DFT-r2SCAN predicts that Nb3TaVN5 (space group Cm) has a V–neighbour distance averaged over the 6 closest atoms of 2.172 angstrom and a Ta–neighbour distance averaged over the 6 closest atoms of 2.213 angstrom.
DFT-r2SCAN gives Nb2Ta2VAl (space group C2/m) a V–neighbour distance averaged over the 6 closest atoms of 2.572 angstrom and a Ta–neighbour distance averaged over the 6 closest atoms of 2.636 angstrom.
DFT-r2SCAN gives Sc2VFeO6 (space group P2_1/c) a V–neighbour distance averaged over the 6 closest atoms of 1.996 angstrom and a Fe–neighbour distance averaged over the 6 closest atoms of 2.015 angstrom.